{"formula": "a-InGaZnO4", "case": "Ga atom (bonded to 5 O; 3.17 Å from the defect) at interstitial H (charge -1; as a hydroxyl; nearest metals In at 2.4 Å, Zn at 2.5 Å, Ga at 2.6 Å, Zn at 2.9 Å and In at 3.0 Å)", "xc": "r2SCAN", "remark": "not checked against measurements; a learned potential made the glass; the structure isn't a minimum in HSE06; it may ionize in a larger cell; metals trap two of the electrons, and in HSE06 such forms are almost never as stable as charge +1; without the cell's charged background, about 0.2 eV higher per unit of positive charge; with the core hole its sign may differ", "Ga 1s binding energy shift without final-state effects, relative to the Ga average in the defect-free film [eV]": -0.23, "initial-state Ga 1s core-level binding energy shift relative to the same atom in the defect-free structure [eV]": 0.08}